DFT results

We ran HSE06 on the (110) surface of VPd (space group P4/mmm) (3.8 Å film) and found that its calculated bandgap energy is 0.00 eV.
We ran HSE06 on Mo2O2ICl7 (space group P1) and found that its calculated bandgap energy is 1.25 eV.
We ran PBEsol on Ti4NiZn (space group P4/mmm) and found that its calculated bandgap energy is 0.00 eV.
When ScGa3Al3N7 (space group Cm) is calculated with HSE06, the calculated bandgap energy is 4.00 eV.
When a (101)-oriented Nb4W5Mo surface (space group P4/mmm) (12.5 Å film) is calculated with r2SCAN+SOC, the calculated bandgap energy is 0.00 eV.
We ran PBEsol on Mg2Pd3Zn4 (space group C2/m) and found that its calculated bandgap energy is 0.00 eV.
When a sheet of AsSeCl (space group P2_1/m) (2 layers) is calculated with PBEsol+D3(BJ), the calculated bandgap energy is 1.19 eV.
When a (110)-oriented ZrNH surface (space group F-43m) (8.8 Å film) is calculated with HSE06, the calculated bandgap energy is 2.32 eV.
We ran HISS on a (11-20) film of Ga4BP4Sb (about 8 Å thick (on the ordered crystal's own axes), with N for the outermost P) and found that its calculated bandgap energy is 1.03 eV.
We ran PBEsol on rock-salt PbTe (space group Fm-3m) and found that its calculated bandgap energy is 0.65 eV. In experiments on PbTe (Fm-3m), the band gap is 0.32 eV (298 K).
We ran PBEsol on a (101)-oriented Ba2Ag6As5 surface (space group I4/mmm) (4.5 Å film) and found that its calculated bandgap energy is 0.00 eV.
When Mo2S3Te (space group P2/m) is calculated with N12-SX, the calculated bandgap energy is 1.13 eV.
When a (110) film of Ru3Ir2NiAl2 (about 8 Å thick (on the ordered crystal's own axes), with Cu for the outermost Al) is calculated with r2SCAN, the calculated bandgap energy is 0.00 eV.
We ran PBEsol on a (001)-oriented ScPdIn2 surface (space group Cmcm) (7.3 Å film) and found that its calculated bandgap energy is 0.00 eV.
We ran HSE06 on Ba4As2O (space group I4mm) and found that its calculated bandgap energy is 1.30 eV.
When a (100)-oriented Pt5Cu4 surface (space group I4/mmm) (16.1 Å film) is calculated with HSE06, the calculated bandgap energy is 0.00 eV.
We ran HSE06 on PdNi2Zn3 (space group P4/mmm) and found that its calculated bandgap energy is 0.00 eV.
We ran HSE06 on TiW2NbO8 (space group Imm2) and found that its calculated bandgap energy is 0.00 eV.
When the (100) surface of Rb2AgBiCl6 (space group I4/m) (14.6 Å film) is calculated with LDA, the calculated bandgap energy is 2.08 eV.
We ran HSE06 on a (001) film of TaNb11 (about 15 Å thick) and found that its calculated bandgap energy is 0.00 eV.
We ran MVS on a (001)-oriented In2VO5 surface (space group Cmcm) (15.4 Å film) and found that its calculated bandgap energy is 0.00 eV.
We ran HSE06 on a (100)-oriented K2CdGeO4 surface (space group I-4) (11.8 Å film) and found that its calculated bandgap energy is 3.63 eV.
When a (100)-oriented MgZnSe2 surface (space group Pmn2_1) (10.2 Å film) is calculated with HSE06, the calculated bandgap energy is 3.24 eV.
When a (100) film of HgTlCl (about 9 Å thick (on the ordered crystal's own axes), with Br for the outermost Cl) is calculated with PBEsol, the calculated bandgap energy is 1.17 eV.